DFT results

- scheelite-type ZrGeO₄ (101) surface, 8.8 Å film: DFT-PBEsol valence band maximum below the vacuum level 6.2 eV
- tetragonal MgTi₂Rh₃ (P4/mmm), palladium substitutional on rhodium (Pd_Rh) (next to 4 Mg, 6 Rh and 4 Ti), 1 in 12: hybrid DFT (HSE06) DOS within ~0.4 eV of EF 0.533 states/eV per atom
- rhombohedral Co₂PdNi₄ (112̄0) surface (R3̄m), 5.0 Å film: DFT-PBEsol E_vac − EF 4.6 eV
- tetragonal ScHfAu₄ (110) surface (P4/mmm), 9.9 Å film: hybrid DFT (HSE06) (remark: doubtful: the k-mesh, or the interpolation on it, may be too coarse) DOS within ~0.2 eV of EF 0.470 states/eV per atom
- tetragonal RhCu₄Al₅ (110) surface (P4/m), 13.9 Å film: vdW-DF-C09 theoretical band-gap energy 0.0 eV
- monoclinic Au₂Ag₃Zn₆ (100) surface (C2/m), 12.5 Å film: v2-sregTM theoretical band-gap energy 0.0 eV
- Sc2IrCo3 (R-3m): optPBE-vdW DOS within ~0.4 eV of EF 1.306 states/eV per atom
- rhombohedral Ca₃Sc₃ZnS₈ (R3̄m): DFT (r2SCAN) DOS within ~0.4 eV of EF 0.225 states/eV per atom